DFT results

r2SCAN+rVV10 run on BaGe2Ni3 in #194, neutral v_Ni defect (12-fold site), 36-site supercell, all Δμ = 0 relative to the elemental phases finished: formation energy = 0.8 eV